At the a mean-field microkinetic model on RPBE//rev-vdW-DF2 (worse than guessing on published processes) level, thermally activated atomic layer deposition of Rh on rhodium (111) from Rh(hexafluoroacetylacetonato)(CO)2, NH3 and H2 dosed in that order (doses: 10 Pa for 2 s then 100 Pa for 10 s then 100 Pa for 10 s, with 5 s purges, hfac: hexafluoroacetylacetonate) (remark: this model missed its lab check; the model has no sink for the precursor's carbon, so any that stays limits growth; no growth of Rh, with solid C favoured; that may be false, as this functional puts deposition too far uphill; not yet steady) shows a net Rh deposition per ALD cycle at 200 °C of 0.013 atoms/nm².